Calculated properties

We ran r2SCAN+U on AlIrV2O8 (aluminum iridium vanadium oxide) in C2/m, No. 12 and found that its shear modulus is 61 GPa and its Young's modulus is 165 GPa.

When BiPb2O2I2F in P4/nmm, No. 129 is calculated with r2SCAN+rVV10, the shear modulus is 18 GPa and the Young's modulus is 46 GPa.